Computed values

According to r²SCAN, InOCl (indium oxychloride) (Pmmn) has an electronic permittivity of 3.45.
According to phonons alone in r2SCAN, at 300 K, ZrCuSi2 (P4/nmm) has a mean free path of electrons at 300 K in r2SCAN of 7.8 nm.
At the r²SCAN level, YAlGe (yttrium aluminum germanide) (Cmcm) shows a root-mean-square Fermi velocity of 7.05 10⁵ m/s and a ratio of the highest to the lowest plasma frequency of 1.41.
According to r2SCAN, from the optical spectrum, Sr3TlN (Pm-3m) has a plasma energy of the free electrons of 1.97 eV.
At the r²SCAN level, Na2Sr2PbO5 (C2) shows a mean linear thermal expansion at 300 K in the full quasi-harmonic approximation by r2SCAN of 10.8 10⁻⁶/K, a share of the other modes' expansion at 300 K that stiffening modes cancel, by r2SCAN of 5 % and a mismatch with 17 × 10⁻⁶/K of the mean linear thermal expansion at 300 K by r2SCAN of 6.0 10⁻⁶/K.
According to r²SCAN, AgYS2 (silver yttrium sulfide) (R-3m) (remark: without LO-TO splitting) has a highest zone-center phonon of 277 cm⁻¹.
According to r²SCAN, SnGeO3 (P-31m) has a density of 3.80 g/cm³, an energy above competing phases of 9 meV/atom and a cohesive energy of 4.79 eV/atom.
According to PBEsol, NaCa4Be5Si5 (sodium calcium beryllium silicide) (P-6m2) has a magnetic moment of 0.00 μB per atom.
According to vdW-DF3-opt2, Hg(NH2)Br (Pmma) has a density of 5.97 g/cm³ and an energy above competing phases of 126 meV/atom.
According to r²SCAN, ThIrSi (thorium iridium silicide) (Pnma) has a volume of 19.4 Å³ per atom.
According to r²SCAN, Mn2SeS (Pmmn) has a magnetic moment of 0.00 μB per atom.
According to r2SCAN+rVV10, BaIr2As2 (barium iridium arsenide) (I4/mmm) has a density of 10.53 g/cm³, an energy above competing phases of -32 meV/atom, a cohesive energy of 5.46 eV/atom and a states at Fermi level of 0.53 per eV per atom.
According to r²SCAN, V2Mn3Si2 (Immm) has a volume of 13.6 Å³ per atom.
According to r²SCAN, Ac2ZnO4 (actinium zinc oxide) (Cmce) (remark: or more) has a hole mass in the heaviest direction of 50 mₑ.
According to r²SCAN, Cs2AgCuO2 (C2/m) has an electronic permittivity by r2SCAN of 3.69.
According to r2SCAN+rVV10, Y3CuCl3 (Pm-3m) has a density of 4.24 g/cm³, an energy above competing phases of 63 meV/atom, a cohesive energy of 4.62 eV/atom and a states at Fermi level of 0.79 per eV per atom.